tetragonal SnHfSr2O6 [P4/mmm, #123], at 10 gigapascals by DFT-PBE => CBM effective mass 0.33 m₀
tetragonal TiHfSr2O6 [P4/mmm, #123] by DFT-PBEsol => CBM effective mass 0.61 m₀
monoclinic TiLi2O3 [C2/c, #15], (001)-plane biaxial strain: -2.4%, cell clamped out of plane by optB88-vdW => CBM effective mass 0.99 m₀
hexagonal AuCs3S [P63/mmc, #194] by DFT-PBE => CBM effective mass 0.58 m₀
monoclinic LuYSi2O7 [C2/m, #12] by mBJ => CBM effective mass 2.15 m₀
trigonal Ga2InB3N6 [P3m1, #156], at 1.5 gigapascals by DFT-PBE => CBM effective mass 0.47 m₀
trigonal Ga4Se3S [P3m1, #156], -2% isotropic strain within the (0001) plane by PBE+D3(BJ) => CBM effective mass 0.43 m₀
tetragonal PbCs2GeCl6 [P4/mmm, #123] by DFT-PBE => CBM effective mass 0.29 m₀